First-principles data

orthorhombic Ti3B4 [Immm], Fe_Ti (12-fold site), 6.67% Fe doping | r2SCAN | density of states within about 0.4 eV of the Fermi energy 0.367 states/eV per atom | spin polarization ratio near the Fermi energy 4.06 % | net spin magnetic moment per cell 2.602 μB | max. atomic spin moment m_s 2.799 μB
L12 NbRh3, Pt_Rh, 8.33% Pt doping | optPBE-vdW | density of states within about 0.4 eV of the Fermi energy 0.630 states/eV per atom
rhombohedral Ti3Ni4 [R-3], Be_Ni (14-fold site), on 1 of 16 sublattice sites | r2SCAN | density of states within about 0.4 eV of the Fermi energy 0.773 states/eV per atom
trigonal GaGeSb [P-3m1] | HSE06 | density of states within about 0.4 eV of the Fermi energy 0.051 states/eV per atom
trigonal ScNb2B6 [P-31m], neutral V_B, 54 atoms/cell | PBEsol | density of states within about 0.4 eV of the Fermi energy 0.190 states/eV per atom
famatinite Cu3SbS4, Mn_Cu (site 1 of 2), on 1 of 12 sublattice sites | PBEsol | density of states within about 0.4 eV of the Fermi energy 0.370 states/eV per atom | spin polarization ratio near the Fermi energy 11.52 % | net spin magnetic moment per cell 2.892 μB | max. atomic spin moment m_s 2.708 μB
YbNi2 [Fd-3m], neutral Yb vacancy, 24-atom cell | SCAN+rVV10 (remark: doubtful) | density of states within about 0.4 eV of the Fermi energy 0.731 states/eV per atom
AuSnBi [P3m1], Sb substituting for Sn, 1 in 9 | r2SCAN | density of states within about 0.4 eV of the Fermi energy 0.493 states/eV per atom
MgHf4InN2 [P-6m2], neutral Hf-on-In antisite, 32-atom cell | r2SCAN+rVV10 | density of states within about 0.4 eV of the Fermi energy 0.469 states/eV per atom
tetragonal BaYCuNiO5 [P4mm], neutral O_i, 36 atoms/cell | r2SCAN+rVV10 | density of states within about 0.4 eV of the Fermi energy 0.280 states/eV per atom
tetragonal HfRh6Sn [P4/mmm], Bi_Sn, on 1 of 4 sublattice sites | PBEsol | density of states within about 0.4 eV of the Fermi energy 0.886 states/eV per atom
rhombohedral LiIrBi2O6 [R3], Sb_Bi (site 2 of 2), on 1 of 6 sublattice sites | rMS-RPBEl | density of states within about 0.4 eV of the Fermi energy 0.398 states/eV per atom
orthorhombic Au3InBi2 [Cmcm] | GAM | density of states within about 0.4 eV of the Fermi energy 0.374 states/eV per atom
CeRhPb [P-62m] | r2SCAN | density of states within about 0.4 eV of the Fermi energy 1.058 states/eV per atom | spin polarization ratio near the Fermi energy 43.69 % | max. atomic spin moment m_s 0.703 μB
cubic ScNi2In [Fm-3m] | HSE06 | density of states within about 0.4 eV of the Fermi energy 0.468 states/eV per atom
Au3Cu4 [Fmmm] | LDA | density of states within about 0.4 eV of the Fermi energy 0.279 states/eV per atom
La3Co2In4 [P3], Hg substituting for In (next to 3 In and 6 La), 1 in 12 | r2SCAN+SOC (remark: doubtful: a reported test of magnetic order or of stability may not show what is said of it) | density of states within about 0.4 eV of the Fermi energy 0.765 states/eV per atom
monoclinic SrPd6In6 [C2/m], neutral V_In (site 3 of 3), 26 atoms/cell | r2SCAN | density of states within about 0.4 eV of the Fermi energy 0.473 states/eV per atom
tetragonal Mg2Y3 [P4/mmm], neutral Y_i, 40 atoms/cell | r2SCAN+SOC | density of states within about 0.4 eV of the Fermi energy 1.094 states/eV per atom
Cu2Ti3CrS8 [R-3m], Sb substituting for S (next to 1 Cu and 3 Ti), 1 in 16 | r2SCAN+rVV10 (remark: not the ground state) | density of states within about 0.4 eV of the Fermi energy 0.357 states/eV per atom | max. atomic spin moment m_s 2.861 μB
WRh6Sn [P4/mmm], Ta substituting for W, 1 in 4 | HSE06 | density of states within about 0.4 eV of the Fermi energy 0.410 states/eV per atom
tetragonal CrAl3 [I4/mmm], Mn_Cr, on 1 of 8 sublattice sites | r2SCAN | density of states within about 0.4 eV of the Fermi energy 0.257 states/eV per atom | net spin magnetic moment per cell 0.011 μB | max. atomic spin moment m_s 3.143 μB
Zr5CdPb3 [P63/mcm] | HSE06 | density of states within about 0.4 eV of the Fermi energy 0.587 states/eV per atom
monoclinic Mg6ZnGa [C2/m], neutral V_Mg (next to 1 Ga, 10 Mg and 1 Zn), 32 atoms/cell | r2SCAN | density of states within about 0.4 eV of the Fermi energy 0.376 states/eV per atom